* gaseous SiMe2(SiMe3), name: dimethyl(trimethylsilyl)silicon: G0W0@ωB97X-D3(BJ)//ωB97X-D3(BJ) (remark: not checked against measurements) negative of the energy of occupied level 1 relative to vacuum, counted from the highest, degenerate levels grouped 7.2 eV, negative of the energy of occupied level 2 relative to vacuum, counted from the highest, degenerate levels grouped 9.3 eV, negative of the energy of occupied level 3 relative to vacuum, counted from the highest, degenerate levels grouped 9.6 eV, negative of the energy of occupied level 4 relative to vacuum, counted from the highest, degenerate levels grouped 10.8 eV, negative of the energy of occupied level 5 relative to vacuum, counted from the highest, degenerate levels grouped 11.2 eV, negative of the energy of occupied level 6 relative to vacuum, counted from the highest, degenerate levels grouped 13.6 eV
* gaseous GeMe(NH2)2, name: diamido(methyl)germanium: G0W0@ωB97X-D3(BJ)//ωB97X-D3(BJ) (remark: not checked against measurements) negative of the energy of occupied level 1 relative to vacuum, counted from the highest, degenerate levels grouped 7.2 eV, negative of the energy of occupied level 2 relative to vacuum, counted from the highest, degenerate levels grouped 9.5 eV, negative of the energy of occupied level 3 relative to vacuum, counted from the highest, degenerate levels grouped 10.0 eV, negative of the energy of occupied level 4 relative to vacuum, counted from the highest, degenerate levels grouped 10.3 eV, negative of the energy of occupied level 5 relative to vacuum, counted from the highest, degenerate levels grouped 11.0 eV, negative of the energy of occupied level 6 relative to vacuum, counted from the highest, degenerate levels grouped 11.3 eV
* gaseous Ti(C5Me5)(OMe)3, name: trimethoxo(pentamethylcyclopentadienyl)titanium: G0W0@ωB97X-D3(BJ)//ωB97X-D3(BJ) (remark: not checked against measurements) negative of the energy of occupied level 1 relative to vacuum, counted from the highest, degenerate levels grouped 8.0 eV, negative of the energy of occupied level 2 relative to vacuum, counted from the highest, degenerate levels grouped 9.5 eV, negative of the energy of occupied level 3 relative to vacuum, counted from the highest, degenerate levels grouped 9.7 eV, negative of the energy of occupied level 4 relative to vacuum, counted from the highest, degenerate levels grouped 10.2 eV, negative of the energy of occupied level 5 relative to vacuum, counted from the highest, degenerate levels grouped 10.4 eV, negative of the energy of occupied level 6 relative to vacuum, counted from the highest, degenerate levels grouped 10.7 eV
* gaseous InMe(OAc), name: (acetato)(methyl)indium: G0W0@ωB97X-D3(BJ)//ωB97X-D3(BJ) (remark: not checked against measurements) negative of the energy of occupied level 1 relative to vacuum, counted from the highest, degenerate levels grouped 7.7 eV, negative of the energy of occupied level 2 relative to vacuum, counted from the highest, degenerate levels grouped 10.0 eV, negative of the energy of occupied level 3 relative to vacuum, counted from the highest, degenerate levels grouped 10.6 eV, negative of the energy of occupied level 4 relative to vacuum, counted from the highest, degenerate levels grouped 10.7 eV, negative of the energy of occupied level 5 relative to vacuum, counted from the highest, degenerate levels grouped 11.0 eV, negative of the energy of occupied level 6 relative to vacuum, counted from the highest, degenerate levels grouped 12.6 eV
* gaseous Hf(OMe)4(CO), name: carbonyltetramethoxohafnium: G0W0@ωB97X-D3(BJ)//ωB97X-D3(BJ) (remark: not checked against measurements) negative of the energy of occupied level 1 relative to vacuum, counted from the highest, degenerate levels grouped 9.9 eV, negative of the energy of occupied level 2 relative to vacuum, counted from the highest, degenerate levels grouped 10.2 eV, negative of the energy of occupied level 3 relative to vacuum, counted from the highest, degenerate levels grouped 10.6 eV, negative of the energy of occupied level 4 relative to vacuum, counted from the highest, degenerate levels grouped 11.1 eV, negative of the energy of occupied level 5 relative to vacuum, counted from the highest, degenerate levels grouped 14.1 eV, negative of the energy of occupied level 6 relative to vacuum, counted from the highest, degenerate levels grouped 15.0 eV
* gaseous BMe2(dmp), name: (3-dimethylaminopropyl)dimethylborane: G0W0@ωB97X-D3(BJ)//ωB97X-D3(BJ) negative of the energy of occupied level 1 relative to vacuum, counted from the highest, degenerate levels grouped 9.4 eV, negative of the energy of occupied level 2 relative to vacuum, counted from the highest, degenerate levels grouped 9.7 eV, negative of the energy of occupied level 3 relative to vacuum, counted from the highest, degenerate levels grouped 10.7 eV, negative of the energy of occupied level 4 relative to vacuum, counted from the highest, degenerate levels grouped 11.6 eV, negative of the energy of occupied level 5 relative to vacuum, counted from the highest, degenerate levels grouped 11.8 eV, negative of the energy of occupied level 6 relative to vacuum, counted from the highest, degenerate levels grouped 12.3 eV
* gaseous SiH2(tBu), name: (tert-butyl)dihydridosilicon: G0W0@ωB97X-D3(BJ)//ωB97X-D3(BJ) (remark: not checked against measurements) negative of the energy of occupied level 1 relative to vacuum, counted from the highest, degenerate levels grouped 8.2 eV, negative of the energy of occupied level 2 relative to vacuum, counted from the highest, degenerate levels grouped 10.3 eV, negative of the energy of occupied level 3 relative to vacuum, counted from the highest, degenerate levels grouped 10.6 eV, negative of the energy of occupied level 4 relative to vacuum, counted from the highest, degenerate levels grouped 11.9 eV, negative of the energy of occupied level 5 relative to vacuum, counted from the highest, degenerate levels grouped 12.0 eV, negative of the energy of occupied level 6 relative to vacuum, counted from the highest, degenerate levels grouped 12.1 eV
* gaseous Ti(NMe2)4, name: tetrakis(dimethylamido)titanium (TDMAT): G0W0@ωB97X-D3(BJ)//ωB97X-D3(BJ) (remark: not checked against measurements) negative of the energy of occupied level 1 relative to vacuum, counted from the highest, degenerate levels grouped 7.8 eV, negative of the energy of occupied level 2 relative to vacuum, counted from the highest, degenerate levels grouped 8.1 eV, negative of the energy of occupied level 3 relative to vacuum, counted from the highest, degenerate levels grouped 8.5 eV, negative of the energy of occupied level 4 relative to vacuum, counted from the highest, degenerate levels grouped 10.9 eV, negative of the energy of occupied level 5 relative to vacuum, counted from the highest, degenerate levels grouped 10.9 eV, negative of the energy of occupied level 6 relative to vacuum, counted from the highest, degenerate levels grouped 12.7 eV
* gaseous BeS, name: beryllium monosulfide: G0W0@ωB97X-D3(BJ)//ωB97X-D3(BJ) negative of the energy of occupied level 1 relative to vacuum, counted from the highest, degenerate levels grouped 9.2 eV
* gaseous InMe(OEt), name: ethoxo(methyl)indium: G0W0@ωB97X-D3(BJ)//ωB97X-D3(BJ) (remark: not checked against measurements) negative of the energy of occupied level 1 relative to vacuum, counted from the highest, degenerate levels grouped 7.6 eV, negative of the energy of occupied level 2 relative to vacuum, counted from the highest, degenerate levels grouped 9.4 eV, negative of the energy of occupied level 3 relative to vacuum, counted from the highest, degenerate levels grouped 9.5 eV, negative of the energy of occupied level 4 relative to vacuum, counted from the highest, degenerate levels grouped 10.0 eV, negative of the energy of occupied level 5 relative to vacuum, counted from the highest, degenerate levels grouped 11.0 eV, negative of the energy of occupied level 6 relative to vacuum, counted from the highest, degenerate levels grouped 11.7 eV